r2SCAN meta-GGA predicts that Y<sub>2</sub>MoRu<sub>3</sub> in R-3m has a cell volume per atom of 18.2 A^3/atom.